Calculated properties

With r²SCAN, we obtain for the (101) surface plane of tetragonal CaWO4 (space group No. 141) an E_surf of 0.5 J m-2.
With r²SCAN, we obtain for L12 VNi3 (space group No. 221) a formation energy per atom of -0.2 eV/atom.
Calculations on monoclinic Cd2Te3I2Br2 (space group No. 11) with r2SCAN+D4 yield a crystal density of 5.51 g/cm^3 and a formation energy with respect to competing phases of 42 meV per atom.
Calculations on tetragonal BiMgSiS4 (space group No. 126) with r2SCAN, of the electrons alone, at long wavelengths yield a birefringence magnitude of 0.117 and a refr. index of 2.386.
Calculations on rhombohedral ordered Hf0.5Zr0.5N (space group No. 166) (wavelength: 633, thickness: 10) with r²SCAN yield a minimum plasma frequency over polarization directions of 2.61 eV, a principal plasma energy ratio ħω_p,mid/ħω_p,max of 1, an optical reflectivity at a wavelength of 633 nm of 64 %, a localized surface plasmon resonance quality factor −ε_1/ε_2 at 633 nm of 0.17, a L* of 85 and a CIE a* of -4.
Calculations on the (110) surface plane of tetragonal SrBeI4 (space group No. 141) with r2SCAN+rVV10 yield an E_surf of 0.2 J m-2.
Calculations on orthorhombic Be4Si3S10 (space group No. 21) with HSE06 yield a calculated E_g^dir of 3.82 eV.
With r²SCAN, we obtain for triclinic La3NdNi2Ti2O12 (space group No. 2) a bulk modulus of 166 GPa.
With GGA-PBEsol, we obtain for the (101) surface plane of orthorhombic FeSb2 (space group No. 58) (spin polarization neglected) an E_surf of 1.1 J m-2.
Calculations on tetragonal CuAlAs4 (space group No. 76) (gap: HSE06, wavelength: 589, thickness: 500) with r2SCAN with independent particles and HSE06's gap yield a difference in optical absorption threshold between polarizations of 0.24 eV, an absorption coefficient at 589 nm of 14.52 per μm, a photovoltaic efficiency limit for an absorber thickness of 500 nm of 22.8 % and a high-frequency dielectric constant ε_∞ in the independent-particle approximation of 11.62.
With the Boltzmann equation for a metal (on r2SCAN's electron-phonon coupling, with PBEsol's spin-orbit correction), we obtain for orthorhombic LuNiSi3 (space group No. 65) (spin-orbit: if heavy) a r2SCAN electron-phonon resistivity at room temperature, SOC-corrected where applicable of 24.59 uOhm cm, an electrical resistivity due to phonon scattering at room temperature along the least resistive direction of 17.00 uOhm cm, a maximum-to-minimum directional resistivity ratio of 4.27, an electronic mean free path ℓ at room temperature from r²SCAN, with any spin–orbit coupling correction included of 8.9 nm, a Drude relaxation time at room temperature (r2SCAN, with any spin-orbit correction) of 10.3 fs and an electrical resistivity of a square nanowire 8 nm wide at room temperature (r2SCAN, with any SOC correction) of 30.1 uOhm cm.
Calculations on D03 FeCo3 with r²SCAN yield a maximum local moment m_max of 2.94 Bohr magnetons, a magnetization of 2.24 T, a magnitude of the spin polarisation P at the Fermi energy of 71 % and an energy change from FM to the most stable non-FM ordering of 290 meV per magnetic atom.
Calculations on orthorhombic ordered Mg0.5Cd0.5P2 (space group No. 22) with r2SCAN+rVV10 yield a formation energy per atom of -0.3 eV/atom.
Calculations on SrPoSe3 (space group Pnma) with vdW-DF-cx yield a crystal density of 6.07 g/cm^3 and a formation energy with respect to competing phases of 106 meV per atom.
Calculations on monoclinic CdZn2Sb3 (space group No. 14) with r²SCAN yield a formation energy per atom of -0.1 eV/atom.
With HSE06, on the structure from r2SCAN+D4, of the electrons alone, at long wavelengths, we obtain for SiTe (space group Cmc21) an optical birefringence from the HSE06 hybrid functional of 0.500 and a refractive index from the HSE06 hybrid functional of 3.073.
With r²SCAN, we obtain for the (221) surface of AgCd3 (space group Pm-3m) an E_surf of 0.6 J m-2.
Calculations on monoclinic LiZnTiVN4 (space group No. 7) with r²SCAN yield a mean atomic volume of 12 A^3/atom.
Calculations on LiNiAl2 (space group Fm-3m) with r²SCAN yield a ρ(300 K) of 5 uOhm cm.
With r2SCAN+rVV10, we obtain for orthorhombic CdGa2GeN4 (space group No. 31) (temperature: 300) a c-axis phonon thermal conductivity κ_ph at room temperature (Boltzmann transport equation, r²SCAN meta-GGA) of 49.21 W/mK.
Calculations on LiPdCrO4 (space group Imma) (double counting: following, bands: r2scan, kelvin: 600, wavelength: 633) with r2SCAN+DMFT at 600 K with no U on the anions, paramagnetic, at long wavelengths yield a long-wavelength refractive index from DMFT of 2.72.
Calculations on Fe3Co (space group P4/mmm) with r²SCAN yield a maximum local moment m_max of 2.87 Bohr magnetons, a magnetization of 2.48 T, a magnitude of the spin polarisation P at the Fermi energy of 18 % and an energy change from FM to the most stable non-FM ordering of 220 meV per magnetic atom. Experiment gives Fe3Co (phase not stated) a saturation magnetisation of 2.504 T (298 K).
Calculations on the (10-11) surface plane of hexagonal ReB3 (space group No. 187) with r²SCAN yield an E_surf of 3.1 J m-2.
Calculations on tetragonal Li2SiN4S (space group No. 82) (temperature: 300) with Boltzmann equation in r2SCAN yield an average κ_L (r2SCAN, 300 K) of 36.6 W/mK, a r2SCAN BTE phonon thermal conductivity κ_ph in the direction of poorest heat conduction at room temperature of 34.38 W/mK, a κ_L anisotropy (max/min) at room temperature from the r²SCAN phonon BTE of 1.19, a mean ratio of phonon line width to phonon frequency at room temperature (DFT-BTE, r2SCAN) of 0.57 % and a Wigner coherence term as a fraction of the total lattice thermal conductivity at room temperature (r2SCAN, Boltzmann transport) of 0.63 %.